First-principles data

[PBE0-D3(BJ)/SMD//B3LYP-D4] aqueous cleavage of the Si-C bond of Si(OH)3-CH=CH2 (a cluster model of a low-k film, as made or after a plasma) by OH⁻, 3 further explicit waters, etchant at 1 mol/L, associative path (remark: this method missed its lab check; B3LYP-D4 and ωB97M-V disagree, so the saddle may be misplaced): activation free energy at 25 °C (largest rise from the reactants or any earlier minimum) = 114.7 kJ/mol, log10 of the per-bond transition state theory rate in s⁻¹ at 25 °C in 1 M etchant = -7.3
[LC-ωPBE-D3(BJ)/SMD//B3LYP-D4] aqueous-phase Si–Ge bond scission in the SiGe cluster model Si(GeH3)(OH)2-GeH3 by HF in the presence of HCl, 3 further explicit waters, etchant at 1 mol/L, its parts already together, associative path (remark: this method missed its lab check; ωB97M-V's barriers for Ge and SiGe are far above those from measured etch rates): activation free energy at 25 °C (largest rise from the reactants or any earlier minimum) = 93.9 kJ/mol, lg(k/s⁻¹) per bond from Eyring theory at 25 °C and c(preassociated etchant) = 1 mol/L = -3.7
[r2SCAN-D4/SMD//B3LYP-D4] F⁻-assisted reaction Si(OH)3-OSi(OH)3 + H2O (aq, Si-O cleavage, SiO2 cluster model), 3 further explicit waters, etchant at 1 mol/L, associative path (remark: this method missed its lab check): activation free energy at 25 °C (largest rise from the reactants or any earlier minimum) = 66.4 kJ/mol, log10 of the per-bond transition state theory rate in s⁻¹ at 25 °C in 1 M etchant = 1.2
[DLPNO-CCSD(T)/CBS//B3LYP-D4 plus ωB97M-V/SMD solvation] acid hydrolysis of the Si-O bond in the silicon oxynitride cluster model Si(NH2)2(OH)-OSiH3 by aqueous H3O⁺, 3 further explicit waters, etchant at 1 mol/L, associative path (remark: this method missed its lab check; probably overstates the barrier, as another protonated group would leave first): activation free energy at 25 °C (largest rise from the reactants or any earlier minimum) = 66.7 kJ/mol, log10 of the per-bond transition state theory rate in s⁻¹ at 25 °C in 1 M etchant = 1.1
[r2SCAN-D4/SMD//B3LYP-D4] aqueous-phase, H2PO4⁻-mediated Si–N hydrolysis of the SiN_x cluster model Si(NH2)2F-NHSiH3, 3 further explicit waters, etchant at 1 mol/L, an alternative to the lowest path found, associative path (remark: this method missed its lab check; ωB97M-V's Si-N barriers are far below those from measured etch rates): activation free energy at 25 °C (largest rise from the reactants or any earlier minimum) = 40.4 kJ/mol
[ωB97M-V/SMD//B3LYP-D4] Sn–O bond-breaking reaction of HF with the Sn(CH3)(OH)2-OSn(OH)2CH3 cluster (Sn-oxo photoresist model) in water, 3 further explicit waters, etchant at 1 mol/L, an alternative to the lowest path found, a path on which the metal first binds the new group (remark: this method missed its lab check; rough, as a constrained structure stands in for a saddle; the metal has fewer neighbors than in many solids, so may react far more easily than its film; the metal may hold too few waters; ωB97M-V's barriers on metals are below measured ones; forms with a further bridge, which can be much lower, were left out): activation free energy at 25 °C (largest rise from the reactants or any earlier minimum) = 51.8 kJ/mol
[PBE0-D3(BJ)/SMD//B3LYP-D4] aqueous cleavage of the Ge-Ge bond of GeH2(GeH3)-GeH3 (a cluster model of germanium) by water (helped by ethylenediamine), 3 further explicit waters, etchant at 1 mol/L, direct path with no adduct (remark: this method missed its lab check; ωB97M-V's barriers for Ge and SiGe are far above those from measured etch rates): activation free energy at 25 °C (largest rise from the reactants or any earlier minimum) = 120.7 kJ/mol, log10 of the per-bond transition state theory rate in s⁻¹ at 25 °C in 1 M etchant = -8.3
[PBE0-D3(BJ)/SMD//B3LYP-D4] the aqueous cleavage of the Si-O bond of Si(OH)2-O in the ring Si(OH)2O(SiH2O) (a cluster model of strained SiO2) by OH⁻, 3 further explicit waters, etchant at 1 mol/L, associative path (remark: this method missed its lab check): activation free energy at 25 °C (largest rise from the reactants or any earlier minimum) = 43.8 kJ/mol, log10 of the per-bond transition state theory rate in s⁻¹ at 25 °C in 1 M etchant = 5.1
[ωB97M-V/SMD//B3LYP-D4] the aqueous cleavage of the Si-O bond of Si(OSi(OH)3)(OH)2-OSi(OH)3 (a cluster model of SiO2) by OH⁻, 3 further explicit waters, etchant at 1 mol/L, associative path (remark: this method missed its lab check): activation free energy at 25 °C (largest rise from the reactants or any earlier minimum) = 50.9 kJ/mol, log10 of the per-bond transition state theory rate in s⁻¹ at 25 °C in 1 M etchant = 3.9
[DLPNO-CCSD(T)/CBS//B3LYP-D4 plus ωB97M-V/SMD solvation] the aqueous cleavage of the Si-O bond of Si(OH)3-OSiH3 (a cluster model of SiO2) by water, 1 further explicit water, in pure water, an alternative to the lowest path found, associative path (remark: this method missed its lab check): activation free energy at 25 °C (largest rise from the reactants or any earlier minimum) = 127.0 kJ/mol
[ωB97M-V/C-PCM//B3LYP-D4] Si–Cl scission by aqueous HF2⁻ in Si(OSiH3)2(OH)-Cl (cluster model for residual chlorine in SiO2), 3 further explicit waters, etchant at 1 mol/L, direct path with no adduct (remark: this method missed its lab check): activation free energy at 25 °C (largest rise from the reactants or any earlier minimum) = 36.1 kJ/mol, log10 of the per-bond transition state theory rate in s⁻¹ at 25 °C in 1 M etchant = 6.5
[ωB97M-V/SMD//B3LYP-D4] H2PO4⁻-assisted reaction Si(OH)F2-OSiH3 + H2O (aq, Si-O cleavage, SiO2 cluster model), 3 further explicit waters, etchant at 1 mol/L, an alternative to the lowest path found, associative path (remark: this method missed its lab check): activation free energy at 25 °C (largest rise from the reactants or any earlier minimum) = 37.8 kJ/mol
[PBE0-D3(BJ)/SMD//B3LYP-D4] Si-Si bond cleavage in Si(SiH3)2(OH)-SiH3 (a cluster model of silicon) by HF in aqueous solution, 6 further explicit waters, etchant at 1 mol/L, associative path (remark: this method missed its lab check): activation free energy at 25 °C (largest rise from the reactants or any earlier minimum) = 98.8 kJ/mol, log10 of the per-bond transition state theory rate in s⁻¹ at 25 °C in 1 M etchant = -4.5
[LC-ωPBE-D3(BJ)/SMD//B3LYP-D4] solution-phase Si-Si bond oxidation of SiH2(OH)-SiH2OH (Si cluster model, oxidizer: H2O2, solvent: water), 3 further explicit waters, etchant at 1 mol/L, an alternative to the lowest path found, multistep oxidation (remark: this method missed its lab check): activation free energy at 25 °C (largest rise from the reactants or any earlier minimum) = 112.1 kJ/mol
[ωB97M-V/C-PCM//B3LYP-D4] aqueous cleavage of the Si-Si bond of SiH2-SiH2 in the ring SiH2(SiH2)3 (a cluster model of amorphous silicon) by F⁻, 3 further explicit waters, etchant at 1 mol/L, associative path (remark: this method missed its lab check): activation free energy at 25 °C (largest rise from the reactants or any earlier minimum) = 46.6 kJ/mol, log10 of the per-bond transition state theory rate in s⁻¹ at 25 °C in 1 M etchant = 4.6
[LC-ωPBE-D3(BJ)/SMD//B3LYP-D4] the aqueous cleavage of the Si-Si bond of SiH2(OH)-SiH(SiH3)2 (a cluster model of silicon) by F⁻, 3 further explicit waters, etchant at 1 mol/L, associative path (remark: this method missed its lab check): activation free energy at 25 °C (largest rise from the reactants or any earlier minimum) = 57.1 kJ/mol, log10 of the per-bond transition state theory rate in s⁻¹ at 25 °C in 1 M etchant = 2.8
[PBE0-D3(BJ)/SMD//B3LYP-D4] the aqueous oxidation of the Si-Si bond of Si(SiH3)F2-SiH3 (a cluster model of silicon) by HO2⁻, 3 further explicit waters, etchant at 1 mol/L, multistep oxidation (remark: this method missed its lab check): activation free energy at 25 °C (largest rise from the reactants or any earlier minimum) = 27.8 kJ/mol, log10 of the per-bond transition state theory rate in s⁻¹ at 25 °C in 1 M etchant = 7.9
[ωB97M-V/SMD//B3LYP-D4] the aqueous cleavage of the Si-C bond of SiF3-CH(SiH3)2 (a cluster model of SiC or SiCO) by OH⁻, 3 further explicit waters, etchant at 1 mol/L, associative path (remark: this method missed its lab check): activation free energy at 25 °C (largest rise from the reactants or any earlier minimum) = 125.8 kJ/mol, log10 of the per-bond transition state theory rate in s⁻¹ at 25 °C in 1 M etchant = -9.2, dilute-limit log k at 25 °C (k = second-order Eyring rate constant per bond in M⁻¹ s⁻¹) = 2.2
[ωB97M-V/C-PCM//B3LYP-D4] aqueous cleavage of the Al-O bond of [Al(OH)3-OSi(OH)3]⁻ (a cluster model of a silicate of Al) by acid hydrolysis with H3O⁺, 3 further explicit waters, etchant at 1 mol/L, hydrolysis (remark: this method missed its lab check; the metal has fewer neighbors than in many solids, so may react far more easily than its film; the metal may hold too few waters; ωB97M-V's barriers on metals are below measured ones; forms with a further bridge, which can be much lower, were left out): activation free energy at 25 °C (largest rise from the reactants or any earlier minimum) = 44.0 kJ/mol, log10 of the per-bond transition state theory rate in s⁻¹ at 25 °C in 1 M etchant = 5.1
[ωB97M-V/C-PCM//B3LYP-D4] water attack on SiH(SiH3)2-H (a cluster analogue of silicon) with Si–H bond rupture in aqueous media, 4 further explicit waters, in pure water, an alternative to the lowest path found, direct path with no adduct (remark: this method missed its lab check): activation free energy at 25 °C (largest rise from the reactants or any earlier minimum) = 142.9 kJ/mol
[r2SCAN-D4/SMD//B3LYP-D4] the aqueous cleavage of the Si-O bond of Si(OSiH3)(OH)2-OSiH3 (a cluster model of SiO2) by HF, no further explicit waters, etchant at 1 mol/L, associative path (remark: this method missed its lab check): activation free energy at 25 °C (largest rise from the reactants or any earlier minimum) = 93.0 kJ/mol, log10 of the per-bond transition state theory rate in s⁻¹ at 25 °C in 1 M etchant = -3.5
[LC-ωPBE-D3(BJ)/SMD//B3LYP-D4] F⁻-mediated Si–N bond scission in aqueous solution at a SiH-NH vertex of the Si4(NH)6 cage (silicon nitride cluster model, H on the other vertices), 3 further explicit waters, etchant at 1 mol/L, associative path (remark: this method missed its lab check; ωB97M-V's Si-N barriers are far below those from measured etch rates): activation free energy at 25 °C (largest rise from the reactants or any earlier minimum) = 53.7 kJ/mol, log10 of the per-bond transition state theory rate in s⁻¹ at 25 °C in 1 M etchant = 3.4
[ωB97M-V/C-PCM//B3LYP-D4] aqueous-phase oxidation of SiH2(OH)-Si(OH)3 (a model cluster for silicon) by HO2⁻ at the Si-Si bond, 3 further explicit waters, etchant at 1 mol/L, an alternative to the lowest path found, multistep oxidation (remark: this method missed its lab check): activation free energy at 25 °C (largest rise from the reactants or any earlier minimum) = 42.7 kJ/mol
[LC-ωPBE-D3(BJ)/SMD//B3LYP-D4] aqueous-phase Si-O bond-breaking reaction between the HF2⁻ anion and Si(OH)3-OH, 1 further explicit water, etchant at 1 mol/L, associative path (remark: this method missed its lab check; with so few waters the separated reactants lie too high, so the etchant seems too reactive): activation free energy at 25 °C (largest rise from the reactants or any earlier minimum) = 44.0 kJ/mol, log10 of the per-bond transition state theory rate in s⁻¹ at 25 °C in 1 M etchant = 5.1